At the PET-OMat-S (machine-learned potential) level, BiNiTm (F-43m, No. 216) shows a ΔH_f of -0.64 eV per atom.